Computed values

[transition-state theory on rev-vdW-DF2//r2SCAN+rVV10] amorphous Si3N4 with 4.3 NH2 and 4.3 NH per nm², HfCl4 adsorbed on a full inhibitor layer of benzotriazole (bound by benzotriazole + NH2* → C6H4N3* + NH3; 3.4 per nm²), 1.16 nm² cell (remark: not checked against measurements; one patch of a glass that a learned potential made; the slab has a lower form; with estimated vibrations): k_B T² d ln k_des/dT for molecular desorption at 250 °C = 0.40 eV, decadic logarithm of the molecular desorption rate constant in s⁻¹ at 150 °C = 11.7, decadic logarithm of the molecular desorption rate constant in s⁻¹ at 250 °C = 12.6
[transition-state theory on ωB97M-V//r2SCAN+rVV10] amorphous Al2O3 with 7.2 OH per nm², MoO2Cl2 adsorbed on a full inhibitor layer of ethanol (bound by EtOH + OH* → C2H5O* + H2O; 5.4 per nm²), 1.11 nm² cell (remark: not checked against measurements; one patch of a glass that a learned potential made; the slab has a lower form; with estimated vibrations): k_B T² d ln k_des/dT for molecular desorption at 400 °C = 0.98 eV, decadic logarithm of the molecular desorption rate constant in s⁻¹ at 250 °C = 8.8, decadic logarithm of the molecular desorption rate constant in s⁻¹ at 400 °C = 10.9, decadic logarithm of the molecular desorption rate constant in s⁻¹ at 550 °C = 12.2
[transition-state theory on HSE06-D3(BJ)//r2SCAN+rVV10] non-crystalline SiO2 with 4.1 surface OH groups per square nanometer, MoO2Cl2 adsorbed on a full inhibitor layer of acetic acid (bound by AcOH + OH* → C2H3O2* + H2O; 3.4 per nm²), 1.45 nm² periodic slab model (remark: not checked against measurements; one patch of a glass that a learned potential made; the slab has a lower form; with estimated vibrations): k_B T² d ln k_des/dT for molecular desorption at 400 °C = 0.78 eV, decadic logarithm of the molecular desorption rate constant in s⁻¹ at 250 °C = 10.3, decadic logarithm of the molecular desorption rate constant in s⁻¹ at 400 °C = 12.0, decadic logarithm of the molecular desorption rate constant in s⁻¹ at 550 °C = 13.1
[transition-state theory on optB88-vdW//r2SCAN+rVV10] bare Ru(0001) slab, NH3 adsorbed on a full inhibitor layer of aniline (bound by aniline → C6H6N* + ½ H2; 1.9 per nm²), 1.57 nm² periodic slab model (remark: r2SCAN+rVV10 missed its lab check on layers' densities and losses): k_B T² d ln k_des/dT for molecular desorption at 250 °C = 0.73 eV, decadic logarithm of the molecular desorption rate constant in s⁻¹ at 150 °C = 8.3, decadic logarithm of the molecular desorption rate constant in s⁻¹ at 250 °C = 9.9, decadic logarithm of the molecular desorption rate constant in s⁻¹ at 350 °C = 11.1, decadic logarithm of the molecular desorption rate constant in s⁻¹ at 450 °C = 11.8
[transition-state theory on r2SCAN+rVV10] bare W(110) slab, (cyclopentadienyl)tris(dimethylamido)hafnium adsorbed on a full inhibitor layer of pyrrole (bound by pyrrole → C4H4N* + ½ H2; 4.7 per nm²), 1.48 nm² periodic slab model (remark: not checked against measurements; with estimated vibrations): k_B T² d ln k_des/dT for molecular desorption at 250 °C = 0.95 eV, log10 of the prefactor of molecular desorption in s⁻¹ at 250 °C = 19.1, decadic logarithm of the molecular desorption rate constant in s⁻¹ at 150 °C = 7.8, decadic logarithm of the molecular desorption rate constant in s⁻¹ at 250 °C = 10.0, decadic logarithm of the molecular desorption rate constant in s⁻¹ at 350 °C = 11.4